Calculated properties

At the PBEsol level, an Ir(Al)⁰ center (next to 6 Al, 4 Cu and 3 Ir) in Al₄Cu₂AgIr (P3m1) (relative to the pure elements, supercell of 32 atoms) shows a defect formation energy of 1.34 eV.